{"formula": "trigonal Hf2W7", "sg": "P-3m1", "xc": "optPBE-vdW", "formation energy from the elements [eV/atom]": 0.00}
{"formula": "tetragonal ZrRuCoGa", "sg": "P-42m", "xc": "r2SCAN", "remark": "doubtful: it includes the strain energy of another functional's geometry", "formation energy from the elements [eV/atom]": -0.53}